Simulation summary

[PET-OMat-S (machine-learned potential)] PdCs2As2 in Cmcm: average volume per atom = 35.8 Å3/atom
[rev-vdW-DF2] Ge4SiC3 in P3m1: average volume per atom = 14.9 Å3/atom